DFT results

Formula	Symmetry	System	Functional	Result
tetragonal TaNbGa6	#123	-	PBEsol	average DOS within approximately ±0.2 eV of the Fermi level 0.153 states/eV per atom; G_H 95.13 GPa; modulus of elasticity (Hill average) 233.7 GPa; elastic constant C11 260.9 GPa; elastic constant C12 113.3 GPa; elastic constant C13 65.50 GPa
tetragonal TiNbCo6	#123	under uniaxial strain of +2% in the [001] direction	SCAN	average DOS within approximately ±0.2 eV of the Fermi level 0.689 states/eV per atom